{"compound": "the gas-phase reaction V(iBu)4 → V(iBu)3 + iBu", "method": "PBE0-D3(BJ)", "V-C bond length to the leaving ligand in the reactant [angstrom]": 2.023, "total Mayer-Wiberg bond order to the leaving ligand": 0.86, "relaxed bond force constant k_relaxed for the bond that dissociates [N/m]": 182, "net charge on the dissociating ligand in the undissociated reactant from Bader analysis [e]": -0.43, "vertical bond dissociation energy, electronic energy only [kJ mol⁻¹]": 265}
{"compound": "Hf(OH)2 + OH dissociation channel of the isolated Hf(OH)3 molecule", "method": "ωB97M-V//ωB97X-D3(BJ)", "remark": "not checked against measurements", "bond cleavage energy at 0 K [eV]": 5.34}